Simulation summary

| Compound | Symmetry | Theory | Net magnetic moment [μB per atom] |
|---|---|---|---|
| sulvanite NbCu3Se4 | - | HSE | 0.00 |
| TiCaN2 | P4/nmm, no. 129 | r2SCAN+rVV10 | 0.00 |